Calculated properties

According to DD-r2SCAN, the Si$_{\mathrm{Hf}}$ defect in HfO$_{2}$ (hafnium oxide) [Pca2$_{1}$, #29] (in its lowest form at each charge) (remark: not checked against measurements) has a (-/0) acceptor level above the valence band of 5.37 eV, a ∂(ε(0/-1) − E$_{VBM}$)/∂P of 40 meV/GPa and a pressure coefficient of the energy separation from the (0/-1) level up to the CBM of -29 meV/GPa.

At the r2SCAN with HSE06 band edges level, the Ta$_{\mathrm{Al}}$ defect in cubic AlP (remark: spin-orbit coupling matters here, and is left out; less sure for a partly filled d or f shell) shows a (+/2+) double donor level above the valence band of 0.80 eV, a (+/2+) double donor level below the conduction band of 1.48 eV, a (0/+) donor level above the valence band of 1.38 eV and a (0/+) donor level below the conduction band of 0.90 eV.

At the r2SCAN with HSE06 band edges level, the B$_{\mathrm{i}}$ defect in AlN (aluminum nitride) (remark: a lower state may be missing; an unsure finite-size correction; the host's gap may be too narrow) shows a (2+/3+) triple donor level above the valence band of 2.22 eV and a (2+/3+) triple donor level below the conduction band of 3.38 eV.

According to HSE, Mo-substitutional Si in freestanding ML 2H-MoSe$_{2}$ (remark: a charge is only barely stable; such values missed their lab check) has a (0/+) donor level above the valence band of 0.04 eV, a (0/+) donor level below the conduction band of 1.93 eV, a vacuum-referenced (+1/0) charge transition level of -5.68 eV, a (2-/-) double acceptor level above the valence band of 1.88 eV, a (2-/-) double acceptor level below the conduction band of 0.09 eV and a vacuum-referenced (-1/-2) charge transition level of -3.84 eV.

According to r²SCAN, the P$_{\mathrm{N}}$-V$_{\mathrm{N}}$ associate in GaN (gallium nitride) (in its lowest form at each charge) (remark: not checked against measurements) has a (-/0) acceptor level above the valence band of 2.32 eV, a ∂(ε(0/-1) − E$_{VBM}$)/∂P of 3 meV/GPa and a pressure coefficient of the energy separation from the (0/-1) level up to the CBM of 32 meV/GPa.

At the HSE level, an adatom of H on free-standing monolayer 1T-HfSe2 (remark: the same atoms are lower as another defect; such values missed their lab check) shows a (-/+) transition level above the valence band of 1.09 eV, a (-/+) transition level below the conduction band of 0.28 eV and a vacuum-referenced (+1/-1) charge transition level of -5.05 eV.

According to HSE, the Ag$_{\mathrm{Si}}$ defect in β-Si$_{3}$N$_{4}$ (remark: less sure for a partly filled d or f shell; the host's gap may be too narrow) has a (0/+) donor level above the valence band of 0.14 eV, a (0/+) donor level below the conduction band of 5.62 eV, a (-/0) acceptor level above the valence band of 0.94 eV, a (-/0) acceptor level below the conduction band of 4.83 eV, a (2-/-) double acceptor level above the valence band of 1.88 eV and a (2-/-) double acceptor level below the conduction band of 3.89 eV.

At the DD-RSH-CAM level, the Zn$_{\mathrm{Cd}}$ defect in greenockite (CdS) (remark: a charge may not be stable) shows a (0/2+) transition level above the valence band of 0.16 eV and a (0/2+) transition level below the conduction band of 2.65 eV.

According to DD-RSH-CAM, the As$_{\mathrm{Mo}}$ defect in 3R-MoS$_{2}$ (remark: this method missed its lab check) has a (-/0) acceptor level above the valence band of 0.17 eV and a (-/0) acceptor level below the conduction band of 1.21 eV.

At the DD-RSH-CAM level, the Co$_{\mathrm{W}}$ defect in 2H-WS$_{2}$ (remark: less sure for a partly filled d or f shell; this method missed its lab check) shows a (-/0) acceptor level above the valence band of 0.45 eV, a (-/0) acceptor level below the conduction band of 1.17 eV, a (2-/-) double acceptor level above the valence band of 0.98 eV and a (2-/-) double acceptor level below the conduction band of 0.64 eV.

According to r²SCAN, the S$_{\mathrm{O}}$ defect in alpha-Al$_{2}$O$_{3}$ [R$\bar{3}$c, #167] (net spin 0 μB at charge +4 and 1 μB at charge +3) (remark: it has rearranged away from the named sites; one charge is never the lowest (negative U); an unsure charge correction; this method missed its lab check) has a (3+/4+) transition level above the valence band of 2.61 eV and a (3+/4+) transition level below the conduction band of 4.54 eV.

When SiC (4H, P63mc) is measured, the defect level above the valence band is 0.75 eV (for Er, donor, DLTS). When SiC (6H, P63mc) is measured, the defect level above the valence band is 0.78 eV (for Er, donor, DLTS). According to r2SCAN with HSE06 band edges, Er at the C position in 3C-silicon carbide [F-43m] (remark: a lower state may be missing; a charge may not be stable; this method missed its lab check; 4f levels left out) has a (+/2+) double donor level above the valence band of 1.77 eV, a (+/2+) double donor level below the conduction band of 0.45 eV, a (0/+) donor level above the valence band of 1.89 eV and a (0/+) donor level below the conduction band of 0.34 eV.

At the HSE level, the Ru$_{\mathrm{i}}$ defect in InAl$_{7}$N$_{8}$ (indium aluminum nitride) [Cm, #8] (an ordered alloy) (remark: a lower state may be missing; less sure for a partly filled d or f shell; the host's gap may be too narrow; this method missed its lab check) shows a (2+/3+) triple donor level above the valence band of 0.47 eV, a (2+/3+) triple donor level below the conduction band of 4.08 eV, a (+/2+) double donor level above the valence band of 3.22 eV and a (+/2+) double donor level below the conduction band of 1.33 eV.

According to DD-RSH-CAM + a hydrogenic model with r2SCAN's band mass, the Al$_{\mathrm{i}}$ defect in alpha-Ga$_{2}$O$_{3}$ (remark: a lower state may be missing; the host's gap may be too wide; this method missed its lab check) has a (2+/3+) triple donor level above the valence band of 5.74 eV, a (2+/3+) triple donor level below the conduction band of 0.16 eV, a (+/2+) double donor level above the valence band of 5.83 eV, a (+/2+) double donor level below the conduction band of 0.07 eV, a (0/+) donor level above the valence band of 5.89 eV and a (0/+) donor level below the conduction band of 0.02 eV.

At the r²SCAN level, P on O's site in alpha-quartz SiO2 [P3221] (in its lowest form at each charge) (remark: the spin is unsure; not checked against measurements) shows a (0/+) donor level above the valence band of 1.44 eV, a ∂(ε(+1/0) − E$_{VBM}$)/∂P of 32 meV/GPa and a pressure coefficient of the energy separation from the (+1/0) level up to the CBM of 61 meV/GPa.

At the r2SCAN with HSE06 band edges level, the Co$_{\mathrm{Ba}}$ defect in tetragonal BaTiO$_{3}$ [P4mm, #99] (remark: the perfect host is probably unstable at 0 K; less sure for a partly filled d or f shell; the host's gap is unsure; this method missed its lab check) shows a (+/2+) double donor level above the valence band of 0.54 eV, a (+/2+) double donor level below the conduction band of 2.76 eV, a (0/+) donor level above the valence band of 1.89 eV and a (0/+) donor level below the conduction band of 1.42 eV.

According to HSE, Mo on Zr's site in ZrO2 [Pca21] (remark: less sure for a partly filled d or f shell; a charge may not be stable; the carriers may be the host's own; the host's gap may be too narrow) has a (4-/3-) transition level above the valence band of 5.29 eV and a (4-/3-) transition level below the conduction band of 0.24 eV.

According to rev-vdW-DF2, Pb_In in free-standing monolayer InSe (remark: such values missed their lab check) has a (0/+) donor level above the valence band of 0.78 eV, a (0/+) donor level below the conduction band of 0.68 eV, a vacuum-referenced (+1/0) charge transition level of -5.38 eV, a (-/0) acceptor level above the valence band of 1.37 eV, a (-/0) acceptor level below the conduction band of 0.09 eV and a vacuum-referenced (0/-1) charge transition level of -4.79 eV.

At the HSE level, the V$_{\mathrm{O}}$-V$_{\mathrm{Zr}}$ associate in HfZrO$_{4}$ (hafnium zirconium oxide) [Pc, #7] (an ordered alloy, in its lowest form at each charge) (remark: not checked against measurements) shows a (3-/2-) triple acceptor level above the valence band of 5.05 eV, a ∂(ε(-2/-3) − E$_{VBM}$)/∂P of 5 meV/GPa and a pressure coefficient of the energy separation from the (-2/-3) level up to the CBM of 6 meV/GPa.

According to DD-RSH-CAM, the F$_{\mathrm{i}}$ defect in anatase TiO$_{2}$ [I4$_{1}$/amd, #141] (remark: a lower state may be missing; the carriers may be the host's own; a charge may not be stable; the guest may have taken a host atom's site; this method missed its lab check) has a (2+/3+) triple donor level above the valence band of 1.24 eV and a (2+/3+) triple donor level below the conduction band of 3.42 eV.

According to r2SCAN with HSE06 band edges, the Ni$_{\mathrm{i}}$ defect in CaF$_{2}$ (calcium fluoride) [Fm$\bar{3}$m, #225] (remark: a lower state may be missing; less sure for a partly filled d or f shell; an unsure finite-size correction; the carriers may be the host's own; a charge may not be stable; the host's gap may be too narrow) has a (2+/3+) triple donor level above the valence band of 0.69 eV and a (2+/3+) triple donor level below the conduction band of 8.76 eV.

At the dielectric-dependent range-separated hybrid r2SCAN level, Mo-substitutional Ir in freestanding ML 2H-MoTe$_{2}$ (remark: such values missed their lab check) shows a (0/+) donor level above the valence band of 0.66 eV, a (0/+) donor level below the conduction band of 1.24 eV, a vacuum-referenced (+1/0) charge transition level of -4.74 eV, a (-/0) acceptor level above the valence band of 1.42 eV, a (-/0) acceptor level below the conduction band of 0.48 eV and a vacuum-referenced (0/-1) charge transition level of -3.98 eV.

At the HSE level, substitutional N at the O site in a-InGaZnO with In:Ga:Zn = 4:1:1 (mean over 4 sites with 3 In around the replaced O) (remark: a learned potential made the glass; not checked against measurements, and a related check on crystals missed) shows a (-/+) transition level above the valence band of 1.85 eV.

According to HSE, W on In's site next to a vacancy of Zn in InGaZnO4 [P2/m] (with its cations ordered, in its lowest form at each charge) (remark: not checked against measurements) has a (0/+) donor level above the valence band of 2.78 eV, a ∂(ε(+1/0) − E$_{VBM}$)/∂P of -5 meV/GPa and a pressure coefficient of the energy separation from the (+1/0) level up to the CBM of 29 meV/GPa.

According to r²SCAN, an extra Ga atom in organosilicate glass (SiCOH) with one methyl group to three Si (mean over cells' lowest sites) (remark: not checked against measurements; the glass is a bond-switching model; inside a band) has a (+/2+) double donor level above the valence band of -0.12 eV.

According to dielectric-dependent range-separated hybrid r2SCAN, N on an outer site of S in free-standing monolayer TiS3 (remark: such values missed their lab check) has a (0/+) donor level above the valence band of -0.14 eV, a (0/+) donor level below the conduction band of 1.65 eV, a vacuum-referenced (+1/0) charge transition level of -6.17 eV, a (-/0) acceptor level above the valence band of 0.77 eV, a (-/0) acceptor level below the conduction band of 0.74 eV and a vacuum-referenced (0/-1) charge transition level of -5.26 eV.

At the r2SCAN with HSE06 band edges level, the C$_{\mathrm{i}}$ defect in hafnon (HfSiO$_{4}$) (remark: a lower state may be missing; an unsure finite-size correction; the host's gap may be too narrow) shows a (2+/4+) transition level above the valence band of 2.96 eV and a (2+/4+) transition level below the conduction band of 4.28 eV.

According to HSE, the Fe$_{\mathrm{Al}}$ defect in YAl$_{3}$N$_{4}$ (yttrium aluminum nitride) [Cm, #8] (an ordered alloy, on the 2a site with 4 N neighbours at a mean 1.96 Å) (remark: less sure for a partly filled d or f shell; the host's gap may be too narrow; this method missed its lab check) has a (-/0) acceptor level above the valence band of 2.31 eV and a (-/0) acceptor level below the conduction band of 1.43 eV.

At the r²SCAN level, interstitial O in amorphous In-Ga-Zn oxide (In:Ga:Zn = 1:3:2) (at a site where it rests at charge 0 as a peroxide ion, with O bonded to Ga at 1.87 Å, Zn at 2.13 Å, In at 2.46 Å, and O bonded to In at 2.18 Å, In at 2.26 Å) (remark: a learned potential made the glass; not checked against measurements, and a related check on crystals missed; one site in one model) shows a (2-/0) transition level above the valence band of 0.68 eV.

At the HSE level, the F adatom on free-standing penta-PdS$_{2}$ monolayer (remark: such values missed their lab check) shows a (0/+) donor level above the valence band of 0.85 eV, a (0/+) donor level below the conduction band of 1.34 eV, a vacuum-referenced (+1/0) charge transition level of -5.35 eV, a (-/0) acceptor level above the valence band of 1.40 eV, a (-/0) acceptor level below the conduction band of 0.79 eV and a vacuum-referenced (0/-1) charge transition level of -4.81 eV.

According to DD-PBE0 on r2SCAN geometries, the Mo interstitial defect in hydrogenated a-C with 36 at.% H (mean over cells' lowest sites) (remark: not checked against measurements; the glass is a bond-switching model; charge or spin leaves the guest in some cells; inside a band) has a (+/2+) double donor level above the valence band of -0.45 eV.

At the r2SCAN+rVV10 level, C on B's site beside an adatom of H in free-standing monolayer h-BN (remark: the same atoms are lower as another defect; such values missed their lab check) shows a (0/2+) transition level above the valence band of -0.99 eV and a vacuum-referenced (+2/0) charge transition level of -7.03 eV.